DFT results

process HF + Si(OH)3(OGa(OH)2(H2O)) → Si(OH)4 + GaF(OH)2(H2O) in the aqueous phase, 1 mol dm⁻³ in pure water, undissociated forms, no explicit solvent by ωB97M-V/SMD//B3LYP-D4 (remark: checked against only a few measurements; the continuum hydrates HF too weakly) => Gibbs energy of reaction at 25 °C -30.7 kJ/mol, electronic energy of reaction -13.9 kJ/mol
aq. reaction producing SiH(OH)(SiH3)2 + SiH4 from H2O + SiH(SiH3)3, 1 mol dm⁻³ in pure water, undissociated forms, no explicit solvent by PBE0-D3(BJ)/SMD//B3LYP-D4 (remark: checked against only a few measurements) => Gibbs energy of reaction at 25 °C -39.5 kJ/mol
the aqueous reaction H2O + [Al(OH)3(NH2)]⁻ → NH3 + [Al(OH)4]⁻, undissociated molecules at 1 mol/L in pure water, no explicit solvent by LC-ωPBE-D3(BJ)/SMD//B3LYP-D4 (remark: checked against only a few measurements) => Gibbs energy of reaction at 25 °C -74.1 kJ/mol
reaction Si(NH2)4 + H2SO4 → NH3 + Si(NH2)3(OS(O)2(OH)) in water, 1 mol dm⁻³ in pure water, undissociated forms, no explicit solvent by LC-ωPBE-D3(BJ)/SMD//B3LYP-D4 (remark: checked against only a few measurements) => Gibbs energy of reaction at 25 °C -135.4 kJ/mol